BaCaZn2Ge2 (barium calcium zinc germanide) in P-3m1, No. 164 by r²SCAN => bulk modulus B0 50 GPa
AlCrO3 in R-3 by r²SCAN+U => bulk modulus B0 244 GPa
Ta2WS6 (tantalum tungsten sulfide) in C2/m, No. 12 by r²SCAN+rVV10 => bulk modulus B0 47 GPa
intermetallic VAl5 in P6_322, No. 182 by r²SCAN => bulk modulus B0 104 GPa
CaCo2Ga9 in P6/mmm by r²SCAN => bulk modulus B0 89 GPa
intermetallic TaCoNiPt in Pmmm, No. 47 by r²SCAN => bulk modulus B0 241 GPa
intermetallic FeRhIr2 in I-4m2, No. 119 by r²SCAN => bulk modulus B0 290 GPa
C6H16N2O6 in P2_1, No. 4 by r²SCAN+rVV10 => bulk modulus B0 22 GPa